Calculated properties

Within revPBE, Na2HI (P4/mmm) (at 1 GPa) is found to have an electron effective mass of 0.48 m0.